First-principles data

| Formula | Space group | Case | Theory | Remark | Result |
|---|---|---|---|---|---|
| GaAl2B2As5 | R3m | Pb substituting for Ga, 1 in 4 | HSE06 hybrid DFT | - | computed width of the largest electronic gap close to EF 0.457 eV; computed highest occupied to lowest unoccupied eigenvalue gap 0.000 eV |
| triclinic Ru₂CaBaO₈ | P-1 | - | HSE12 | - | computed width of the largest electronic gap close to EF 3.039 eV; computed highest occupied to lowest unoccupied eigenvalue gap 3.039 eV; highest spin moment of any atom 0.970 Bohr magnetons |
| trigonal Ba₂H₃I | P-3m1 | neutral interstitial fluorine (Fᵢ), 24 atoms/cell | r²SCAN0 | doubtful | computed width of the largest electronic gap close to EF 2.465 eV |
| CdHgSTe | Pm | neutral Hg-on-Cd antisite (next to 2 S and 2 Te), 24-atom cell | HSE06 hybrid DFT | - | computed width of the largest electronic gap close to EF 0.352 eV; computed highest occupied to lowest unoccupied eigenvalue gap 0.352 eV |
| BaSrCu2S2F2 | P4mm | - | DFT (PBEsol) | - | computed width of the largest electronic gap close to EF 1.654 eV; computed highest occupied to lowest unoccupied eigenvalue gap 1.654 eV |
| Cd4HgSeTe4 | I-4 | - | LAK | - | computed width of the largest electronic gap close to EF 0.936 eV; computed highest occupied to lowest unoccupied eigenvalue gap 0.936 eV |
| SrO₄Cl₂ | - | neutral vacant strontium site (VSr) in a sheet, 28 atoms/cell | HSE06 hybrid DFT | doubtful: the run may have ended in a false, metastable or unconverged electronic or spin state | computed width of the largest electronic gap close to EF 2.694 eV; computed highest occupied to lowest unoccupied eigenvalue gap 1.877 eV; highest spin moment of any atom 0.101 Bohr magnetons |
| tetragonal AuLa₂LiO₂Se₂ | P-4m2 | - | HSE06 hybrid DFT | - | computed width of the largest electronic gap close to EF 2.173 eV; computed highest occupied to lowest unoccupied eigenvalue gap 2.173 eV |
| Hf2Se3Te | P2/m | neutral Te-on-Se antisite (site 3 of 3), 24-atom cell | B3LYP | - | computed width of the largest electronic gap close to EF 0.485 eV; computed highest occupied to lowest unoccupied eigenvalue gap 0.485 eV |
| AuCoS2 | P2/c | neutral Au-on-S antisite, 32-atom cell | HSE06 hybrid DFT | - | computed width of the largest electronic gap close to EF 0.994 eV; computed highest occupied to lowest unoccupied eigenvalue gap 0.000 eV |
| cubic OsLaRa₂O₆ | Fm-3m | neutral vacant radium site (VRa), 30 atoms/cell | r²SCAN+D3(BJ) | not the ground state | computed width of the largest electronic gap close to EF 0.340 eV; computed highest occupied to lowest unoccupied eigenvalue gap 0.000 eV |
| ScIn3Ga4N8 | Pm | Hg substituting for In (site 2 of 3), 1 in 6 | r2SCAN meta-GGA | - | computed width of the largest electronic gap close to EF 0.777 eV; computed highest occupied to lowest unoccupied eigenvalue gap 0.000 eV |